Calculated properties

r2SCAN run on Nb-doped WS2 (10^18 cm⁻³) grown at 900 °C with an anion share of 0.95 finished: decimal logarithm of the hole number density per cubic centimetre = 17.55, thermal ionisation energy of the acceptor = 0.110 eV, log10 of the solubility limit in cm⁻³ = 20.65, supersaturation (μ − μ_sat) = -1.22 eV
r2SCAN+rVV10 run on Ga4SbAs3 (space group P2221, orthorhombic) finished: density = 5.43 g/cc, energy relative to competing phases = 22 meV atom⁻¹, energy of cohesion = 3.37 eV per atom
r2SCAN run on Ir3InB4 (space group P63/m, hexagonal) finished: computed band gap = 0.00 eV
PET-MAD corrected by r2SCAN, by classical dynamics run on KBi2CuTe4 (space group P2/m, monoclinic), element: Cu, temperature: 600, vacancies: 0 finished: log₁₀ D*_Cu (600 K, perfect crystal, MD with DFT-corrected potential, value or upper limit) = -5.29 cm²/s, log10 partial ionic conductivity of copper at 600 K with no defects introduced (DFT-corrected force-field MD, value or upper bound) = -1.15 S/cm, activation energy for Cu diffusion in the perfect crystal from MD with a DFT-corrected potential = -0.06 eV
r2SCAN run on diamond (C), doped with 10^20.05 cm⁻³ B and 10^18 cm⁻³ N, grown at 1700 °C with 10^−1 bar of hydrogen, annealed at 600 °C (remark: hydrogen from H2 or its compound with the anion, whichever gives it the lower chemical potential) finished: decimal logarithm of the hole number density per cubic centimetre = 19.71, log10 of the solubility limit in cm⁻³ = 15.80, supersaturation (μ − μ_sat) = 0.440 eV
r2SCAN+U run on KCoO2 (space group P4/nmm, tetragonal) finished: total magnetic moment per atom = 0.00 μB/atom
band alignment in G0W0 (on r2SCAN's bands) run on (0001) ilmenite-type TlSbO3 surface finished: ionisation energy of the most stable surface (G₀W₀) = 6.33 eV, depth of the G0W0 quasiparticle conduction band edge below the vacuum level = 2.19 eV
the study of a defect (r2SCAN+rVV10, against HSE06's band edges) run on Ag2SiSe3 (space group P1, triclinic), H_{i} finished: E_f(defect) at EF = (EV + EC)/2 for the most favorable chemical potentials = 1.35 eV
r2SCAN run on HfTiN2 (space group Pmmn, orthorhombic) finished: mean atomic volume = 10.6 Å³/atom
r2SCAN run on SmOsIrP2 (space group P4/nmm, tetragonal) finished: density = 12.08 g/cc, energy relative to competing phases = 3 meV atom⁻¹, N(EF) = 0.28 per eV per atom
PBE run on (01-12) CaTh2N3 surface (space group P-3m1, trigonal) finished: E_vac − EF = 2.04 eV
r2SCAN+rVV10 run on TlCdCl3 (space group Pnma) finished: density = 5.46 g/cc, energy relative to competing phases = -30 meV atom⁻¹, energy of cohesion = 2.90 eV per atom [measured: TlCdCl3 (phase not stated): density 5.31 g/cm³]
r2SCAN run on NdNiRuSb2 (space group P4/nmm, tetragonal) finished: mean atomic volume = 20.3 Å³/atom
r2SCAN run on LiLaTi2O6 (space group Cmcm, orthorhombic) finished: mean atomic volume = 11.4 Å³/atom
r2SCAN+rVV10 run on (0001) Hf2S surface (space group P63/mmc, hexagonal) finished: surface energy per unit area = 1.73 J/m2
PBEsol run on Si: the Si(001) surface with 1 Al and 3 N added, structure 7800b9 finished: ΔE vs. initial structure = -2.71 eV
r2SCAN run on MgTiO2 (space group P63/mmc), (10-10) surface finished: E_vac − EF = 2.96 eV
HSE06 run on K3VO4·2H2O (space group I-42d, tetragonal) finished: computed smallest valence-to-conduction band separation at the same k-point = 5.54 eV
r2SCAN run on NH4Ge3O4(BO4) (space group P-1, triclinic) finished: mean atomic volume = 10.7 Å³/atom
r2SCAN run on Sr2Cu2O5 (space group P4/mmm, tetragonal) finished: mean atomic volume = 12.4 Å³/atom
r2SCAN run on Si2O(PO4)2 (space group R-3m, rhombohedral) finished: ΔHf = -2.51 eV per atom
an optimally tuned hybrid (PBE-based, with a spin-orbit correction) run on K2HfO3 (space group Pnma, orthorhombic) finished: offset of the lowest direct gap above the band gap, calculated with the optimally tuned hybrid = 0.00 eV
r2SCAN run on Ac2ZrSe5 (space group Pnma) finished: computed band gap = 1.41 eV
PBEsol run on Al2O3: α-Al2O3 with 1 C and 1 H added, and 1 Al and 2 O removed, in charge state +2, structure 9c46ce finished: ΔE vs. initial structure = -1.17 eV
band alignment in G0W0 (on r2SCAN's bands) run on (10-10) CsMgCl3 surface (space group P63/mmc, hexagonal) finished: IP (G0W0) = 8.49 eV, electron affinity χ of the lowest-energy surface from G_0W_0 = -0.09 eV
r2SCAN run on Li2RhIr (space group P-3m1, trigonal) finished: density = 9.73 g/cc, energy relative to competing phases = 37 meV atom⁻¹, energy of cohesion = 4.15 eV per atom, N(EF) = 0.52 per eV per atom
r2SCAN run on LaCuBC (space group P4/nmm, tetragonal) finished: ΔHf = -0.27 eV per atom
r2SCAN+rVV10 run on (110) YAuBi surface (space group F-43m, cubic) finished: surface energy per unit area = 0.68 J/m2
r2SCAN run on Li3GaO3 (space group C2221, orthorhombic) finished: ΔHf = -2.06 eV per atom
r2SCAN run on Ca3Pd (space group Pnma, orthorhombic) finished: total magnetic moment per atom = 0.00 μB/atom
r2SCAN run on ScRuH (space group Pmma, orthorhombic) finished: density = 6.84 g/cc, energy relative to competing phases = -47 meV atom⁻¹, energy of cohesion = 4.84 eV per atom, N(EF) = 0.16 per eV per atom
r2SCAN run on L12 ScAl3 (space group Pm-3m, cubic), H_{i} finished: binding energy of a single interstitial H atom = -0.73 eV, relaxation volume of one H interstitial = 3.5 Å³, change in total magnetic moment of the cell on adding one H atom = 0.00 μ_B